formula  symmetry  method  result  lab value
CsSnSb  P3m1  r²SCAN  volumetric mass density 4.96 g/cm³; E_hull (compound itself excluded from the hull) 9 meV atom⁻¹; cohesive energy per atom 2.60 eV/atom  -
LaY(BO3)2  P21/c, monoclinic  r²SCAN  volumetric mass density 4.90 g/cm³; E_hull (compound itself excluded from the hull) 35 meV atom⁻¹; cohesive energy per atom 7.07 eV/atom  -
CuC5O2N2H3Br  Pmc21, orthorhombic  r²SCAN+rVV10  volumetric mass density 2.65 g/cm³; E_hull (compound itself excluded from the hull) 249 meV atom⁻¹; cohesive energy per atom 5.00 eV/atom; DOS at EF 0.12 per eV per atom  -
VO2F  Pbam  r²SCAN+U  volumetric mass density 3.11 g/cm³; E_hull (compound itself excluded from the hull) 54 meV atom⁻¹  -
V2W3O14  P21/c, monoclinic  r²SCAN+U  volumetric mass density 5.48 g/cm³; E_hull (compound itself excluded from the hull) 23 meV atom⁻¹  -
ZnBe15O16  P3m1, trigonal  r²SCAN  volumetric mass density 3.32 g/cm³; E_hull (compound itself excluded from the hull) 41 meV atom⁻¹; cohesive energy per atom 6.10 eV/atom  -
SrCu9Au4  I4/mcm  r²SCAN  volumetric mass density 11.14 g/cm³; E_hull (compound itself excluded from the hull) 36 meV atom⁻¹; cohesive energy per atom 3.77 eV/atom; DOS at EF 0.29 per eV per atom  -
Ca2Hf2TiSn3O14  Cc, monoclinic  r²SCAN  volumetric mass density 6.54 g/cm³; E_hull (compound itself excluded from the hull) 18 meV atom⁻¹; cohesive energy per atom 6.11 eV/atom  -
BiAsO3  P-1  r²SCAN+D4  volumetric mass density 7.15 g/cm³; E_hull (compound itself excluded from the hull) 29 meV atom⁻¹  -
Ga3Al7Se15  Cc, monoclinic  r²SCAN  volumetric mass density 4.15 g/cm³; cohesive energy per atom 3.77 eV/atom  -
Bi3Sb  Im-3m, cubic  r²SCAN+rVV10  volumetric mass density 9.50 g/cm³; E_hull (compound itself excluded from the hull) 66 meV atom⁻¹; cohesive energy per atom 2.55 eV/atom; DOS at EF 0.54 per eV per atom  -
PtNbO2  P-6m2, hexagonal  r²SCAN  volumetric mass density 11.06 g/cm³; E_hull (compound itself excluded from the hull) 392 meV atom⁻¹; cohesive energy per atom 6.24 eV/atom; DOS at EF 0.11 per eV per atom  -
Ni2RuAl3  P-3m1, trigonal  r²SCAN  volumetric mass density 6.76 g/cm³; E_hull (compound itself excluded from the hull) 54 meV atom⁻¹; cohesive energy per atom 5.08 eV/atom; DOS at EF 0.50 per eV per atom  -
Mg2Sn2AsP3  C2, monoclinic  r²SCAN+rVV10  volumetric mass density 3.71 g/cm³; E_hull (compound itself excluded from the hull) 2 meV atom⁻¹; cohesive energy per atom 3.44 eV/atom  -
TaAu  P4/nmm  r²SCAN  volumetric mass density 17.89 g/cm³; E_hull (compound itself excluded from the hull) 57 meV atom⁻¹; cohesive energy per atom 5.78 eV/atom; DOS at EF 0.74 per eV per atom  -
AlSnF5  P2/c, monoclinic  r²SCAN  volumetric mass density 4.02 g/cm³; E_hull (compound itself excluded from the hull) 24 meV atom⁻¹; cohesive energy per atom 4.83 eV/atom  -
FeRh15O24  R3, rhombohedral  r²SCAN+U  volumetric mass density 7.79 g/cm³; E_hull (compound itself excluded from the hull) 12 meV atom⁻¹  -
Na4Ga3Ge3O12Br sodalite  -  r²SCAN  volumetric mass density 3.40 g/cm³; E_hull (compound itself excluded from the hull) -12 meV atom⁻¹; cohesive energy per atom 4.59 eV/atom  -
La3YSn4O14  R-3m  r²SCAN  volumetric mass density 6.63 g/cm³; E_hull (compound itself excluded from the hull) 3 meV atom⁻¹; cohesive energy per atom 5.94 eV/atom  -
MgGa3GeN5  C2221, orthorhombic  r²SCAN  volumetric mass density 5.44 g/cm³; E_hull (compound itself excluded from the hull) 27 meV atom⁻¹; cohesive energy per atom 4.46 eV/atom  -
ZrSiTe  P4/nmm, tetragonal  rev-vdW-DF2  volumetric mass density 6.28 g/cm³; E_hull (compound itself excluded from the hull) -48 meV atom⁻¹; DOS at EF 0.16 per eV per atom  density = 6.309 g/cm³ (tetragonal, X-ray density from lattice parameters)
TlCd4O5  R-3m, rhombohedral  r²SCAN  volumetric mass density 8.95 g/cm³; cohesive energy per atom 3.14 eV/atom; DOS at EF 0.268 per eV per atom  -
V5O4S  P63/mmc, hexagonal  r²SCAN  volumetric mass density 5.39 g/cm³; cohesive energy per atom 5.72 eV/atom  -
Sn2Ge  P43212, tetragonal  r²SCAN  volumetric mass density 6.19 g/cm³; E_hull (compound itself excluded from the hull) 129 meV atom⁻¹; cohesive energy per atom 3.31 eV/atom  -
YTiNbO6  Pna21  r²SCAN  volumetric mass density 5.14 g/cm³; cohesive energy per atom 7.00 eV/atom  -
In5B6Se6  P-1, triclinic  r²SCAN  volumetric mass density 3.57 g/cm³; cohesive energy per atom 4.14 eV/atom  -
GeSi2  R-3m, rhombohedral  r²SCAN  volumetric mass density 3.41 g/cm³; E_hull (compound itself excluded from the hull) 16 meV atom⁻¹; cohesive energy per atom 4.39 eV/atom  -
CuBe2BS4  Pmn21, orthorhombic  r²SCAN+rVV10  volumetric mass density 3.23 g/cm³; E_hull (compound itself excluded from the hull) 6 meV atom⁻¹; cohesive energy per atom 4.65 eV/atom  -
CdZnSb4O8  P2, monoclinic  r²SCAN+rVV10  volumetric mass density 6.01 g/cm³; cohesive energy per atom 4.09 eV/atom  -
Sr4Dy2NiGa2O11  C2/m, monoclinic  r²SCAN  volumetric mass density 6.66 g/cm³; E_hull (compound itself excluded from the hull) 39 meV atom⁻¹  -
Cs3(P2O2F10)(PF6)  P-1, triclinic  r²SCAN+rVV10  volumetric mass density 3.70 g/cm³; E_hull (compound itself excluded from the hull) 65 meV atom⁻¹; cohesive energy per atom 4.22 eV/atom  -
NaCoAs  P4/nmm, tetragonal  r²SCAN  volumetric mass density 4.98 g/cm³; E_hull (compound itself excluded from the hull) 19 meV atom⁻¹; cohesive energy per atom 3.22 eV/atom; DOS at EF 0.64 per eV per atom  -